At the DFT-PBEsol level, ordered In0.5Ga0.5P0.5Sb0.5 in #160 (on the lattice of InGaAsSb) shows a nearest-neighbor distance averaged over all atoms of 2.518 Å and a mean bond length between the P site and its 4 nearest neighbours of 2.568 Å.
At the DFT-PBEsol level, a sheet of Zr2Pt2S4Te3Se shows a nearest-neighbor distance averaged over all atoms of 2.508 Å, a separation of the outermost nuclei along the surface normal of 3.840 Å, a cell parameter a of 7.228 Å, a b-axis lattice constant of 12.18 Å and a mean bond length between the Zr site and its 6 nearest neighbours of 2.727 Å.
At the DFT-PBEsol level, CoNi3Si4 in R3 (+2% uniaxial strain along [0001], other dimensions held) shows a nearest-neighbor distance averaged over all atoms of 2.342 Å, a shortest center-to-vertex distance in the Co coordination polyhedron of 2.334 Å and a longest center-to-vertex distance in the Co coordination polyhedron of 2.424 Å.
According to DFT-PBEsol, a nanosheet of CdO4Sn3 (on the lattice of Sn3ZnO4) has a nearest-neighbor distance averaged over all atoms of 2.161 Å, a separation of the outermost nuclei along the surface normal of 2.352 Å and a mean bond length between the Cd site and its 4 nearest neighbours of 2.168 Å.
According to DFT-PBEsol, PSbScTa in #187 (+2.4% uniaxial strain along [1-100], other dimensions held) has a nearest-neighbor distance averaged over all atoms of 2.610 Å, a shortest center-to-vertex distance in the Ta coordination polyhedron of 2.488 Å and a longest center-to-vertex distance in the Ta coordination polyhedron of 2.501 Å.
At the PBE+D3(BJ) level, GeSSe in #156 (+1% uniaxial strain along [1-100], other dimensions held) shows a nearest-neighbor distance averaged over all atoms of 2.482 Å, a shortest center-to-vertex distance in the Ge coordination polyhedron of 2.455 Å and a longest center-to-vertex distance in the Ge coordination polyhedron of 2.546 Å.
At the DFT-PBE level, GeO4Ti in #47 (on the lattice of SnGeO4) shows a nearest-neighbor distance averaged over all atoms of 1.995 Å and a mean bond length between the Ti site and its 6 nearest neighbours of 2.020 Å.
At the DFT-PBEsol level, Cs2HfI6 in #225 (+3% biaxial strain in the (110) plane, other dimensions held) shows a nearest-neighbor distance averaged over all atoms of 3.111 Å, a shortest center-to-vertex distance in the Hf coordination polyhedron of 2.833 Å and a longest center-to-vertex distance in the Hf coordination polyhedron of 2.841 Å.